DFT results

Within r²SCAN, TiTaAl6 (P4/mmm) (remark: without LO-TO splitting) is found to have an ω_max(Γ) of 364 cm⁻¹.